DFT results

P substituting for Cu at the metastable form of the Σ5 (310)[001] symmetric tilt grain boundary in θ-CuAl2, one solute atom per 0.91 nm²; DFT (r2SCAN) (remark: not checked against measurements; the solute relaxes over 1 Å off that site); solute binding energy at the most stable site relative to a substitutional site in bulk CuAl2, negative if bound: -0.88 eV